ωB97X-D3(BJ) predicts that gaseous Ta(NtBu)F3 (name: (tert-butylimido)trifluorotantalum) has a Ta-N internuclear distance of 1.746 Å, a distance between the central Ta atom and a coordinating F atom of 1.887 Å, a F–Ta–F valence angle of 111 deg and a F–Ta–N interatomic angle of 108 deg. ωB97M-V/SMD//B3LYP-D4 predicts that aqueous-phase scission of the silicon–oxygen bond in Si(OH)3-OSiH3 (a molecular model for SiO2) by the OH⁻ ion (with 2 extra explicit water molecules and 1 M etchant, via an associative route) (remark: this method missed its lab check) has an electronic energy of the reactant complex relative to the isolated reactants of -89.6 kJ/mol, an electronic energy of the first transition state (Si-O bond formation) relative to the separated reactants of -42.8 kJ/mol, an electronic energy of the intermediate (IM, adduct) relative to the separated-reactant asymptote of -84.5 kJ/mol, an electronic energy of TS2 (Si-O bond cleavage) relative to the separated reactants of -58.9 kJ/mol and an electronic energy of the product complex relative to the isolated reactants of -95.4 kJ/mol. RPBE on rescaled r2SCAN geometries predicts that a freestanding [010]-oriented nanowire, 1.65 nm in diameter, of nickel monosilicide [Pnma, no. 62] (60 atoms/cell, cell formula Ni30Si30) (remark: this method missed its lab check on elements' work functions; partly reconstructed from the ideal cut) has a work function of 4.47 eV. PBEsol gives Ta on Ti's site in C54 TiSi2 [Fddd] (remark: not checked against measurements) a P_min, lowest principal value of the elastic dipole tensor P_ij (P > 0 for expansion) of 1.0 eV, a P_2, elastic dipole tensor eigenvalue with P_1 ≤ P_2 ≤ P_3 (positive for expansion) of 1.0 eV and a highest principal component of the elastic dipole tensor, P_max (positive for expansion of the host) of 1.7 eV. LDA gives Al-doped polar orthorhombic HfO2 (Pca2₁) with Al on 6.25% of cation sites and charge-compensating vacancies on 1.56% of O sites (biaxially strained (0%) (001) film, single Hf30Al2O63 SQS, coherent polarization reversal, O-crossing path through Pbcm (cation planes traversed)) (remark: the same calculation in r2SCAN+rVV10 missed its lab check; real films switch at far lower fields) an intrinsic E_c from the steepest slope of the path (forward) of 20.5 MV/cm and an intrinsic coercive field from the maximum slope of the switching path, backward of 16.8 MV/cm. r2SCAN predicts that ZnO (P63mc) with Si on 2.78% of the Zn sites (1.2×10²¹ cm⁻³) (periodic array of neutral dopants, at the undoped r2SCAN lattice, site symmetry 3m) (remark: not checked against measurements) has a mean bond distance between the silicon atom and its first neighbours of 1.663 Å, a smallest interatomic separation between Si and its nearest neighbors (NN) of 1.662 Å, a longest bond distance from Si to its first coordination shell of 1.663 Å, a deviation of the silicon position from the ideal site of 0.01 Å and an average bond length of the replaced host atom before doping of 1.973 Å. r2SCAN on HSE06 geometries predicts that the Fe_i defect in wurtzite gallium(III) nitride [P6_3mc, no. 186] (charge +2, spin 2, about Cs symmetry, nucleus: Ga with 4 N at 1.85 to 2.07 Å and 1 Fe at 2.40 Å, 2.4 Å from the atom with the most spin, mean of 2 alike) (remark: the isotropic part lacks core polarization; in a test radical the isotropic part was over 25% off the all-electron value) has an A_iso(⁶⁹Ga) of -19.5 MHz and a ⁶⁹Ga anisotropic hyperfine parameter b (A∥ = a + 2b) of 0.97 MHz. r2SCAN-D4//ωB97X-D3(BJ) predicts that gaseous RuOBr2 (name: dibromooxoruthenium) (remark: not checked against measurements) has a negative-ion vertical detachment energy of 2.87 eV. LC-ωPBE predicts that an Ga3≡N• dangling bond near the Al2SiO5/GaN(0001) interface (1.1 Å into the GaN from interface 2, the N face, (000-1), of GaN against Al2SiO5, total charge 0, reaction: N• + H2 → N-H + H) (remark: one path at one site in one model; the start was held apart, and is no minimum; the released atom ends up bonded, not free; a doubtful saddle; no saddle lies above both ends; not checked against measurements) has a forward barrier height of 0.00 eV. r2SCAN+rVV10 predicts that the reaction Si-H + HCl → Si-Cl + H2 of one molecule with one Si-H bond in a-SiCN:H with 39 at.% H (modeled as Si36N22C28H54) (at one 1.49 Å bond picked for a low transition state, with the attacked Si bonded to 1 H, 1 N and 2 C, and the leaving H to 1 Si, in the product) (remark: the glass is a bond-switching model) has a QTAIM charge of the attacked Si center of 2.88 e and a partial charge (Bader) on the molecule's Cl of -0.78 e. PBEsol on HSE06 geometries predicts that Mg_Si-V_N in β-silicon nitride (charge -2, spin 1/2, on the N site with 3 Si at a mean 1.73 Å, about Cs symmetry, nucleus: N with 2 Si at 1.66 Å and 1 Mg at 2.00 Å, 3.05 Å from the atom with the most spin) has an a_iso(¹⁴N) of 5.96 MHz, a nitrogen-14 anisotropic hyperfine parameter (A∥ − a)/2 of 0.67 MHz and a local spin population from Voronoi analysis of 0.018 electrons. DD-PBE0 predicts that F on O's site in amorphous In-Ga-Zn oxide (In:Ga:Zn = 1:4:1) (at an O site originally bonded to Ga at 1.82 Å, Zn at 1.96 Å, In at 2.08 Å) (remark: a learned potential made the glass; not checked against measurements; one site in one model) has an O-vacancy filling reaction energy vs. ½F2 (q_empty = 0, q_filled = +1, E_F at CBM, favorable below zero) of -3.34 eV and an O-vacancy filling reaction energy vs. ½F2 (q_empty = +2, q_filled = +1, E_F at CBM, favorable below zero) of -5.98 eV. PBEsol predicts that the band of the bend of AsH bonded to three Al (the lower in wavenumber of 2 such; one mode per cell) at the reacting site after the step AsH2C(CH3)3(g) → AsHC(CH3)3* + H* (at two bonded surface atoms (bare Al and bare As)) on clean AlAs(110) (cell area 1.4 nm²) (remark: the product may have lower forms) has a harmonic wavenumber of 505 cm⁻¹. PBE0-D3(BJ)//ωB97X-D3(BJ) gives the reactant complex of the gas-phase oxidative addition MoCl4 + CH3OH → MoH(CH3O)Cl4 (triplet) (remark: not checked against measurements) a ΔH_298 with respect to the isolated reactants of -70.3 kJ/mol. HISS gives tin on the gallium site with added hydrogen near the interface of a-HfO2 on a-InGa3Zn2O8 (a-InGa3Zn2O8 side of interface 1, d = 1.4 Å) (remark: one site in one model; includes a wider rearrangement of the stack; the passivant doesn't stay bonded at the defect; not checked against measurements) a hydrogen binding energy (positive when bound, relative to the free atom) for a charge-conserving reaction at q = +1 of 1.59 eV, an energy released on binding a free H atom, with the Fermi level at the valence-band maximum of amorphous InGa3Zn2O8 of 6.84 eV, a binding energy of H relative to a free H atom (positive if bound), Fermi level at midgap of amorphous InGa3Zn2O8 of 4.93 eV and a H binding energy with E_F at the conduction band edge of a-InGa3Zn2O8 (free-atom reference, positive = bound) of 3.03 eV. r2SCAN on HSE06 geometries predicts that N_O-V_O in disilicon dinitride oxide [Cmc2_1, no. 36] (charge 0, spin 1/2, about Cs symmetry, nucleus: N with 3 Si at 1.72 to 1.73 Å, 2.74 Å from the atom with the most spin, mean of 2 alike) (remark: in a test radical the isotropic part was over 25% off the all-electron value) has an a_iso(¹⁴N) of 2.16 MHz and a nitrogen-14 anisotropic hyperfine parameter (A∥ − a)/2 of 2.29 MHz.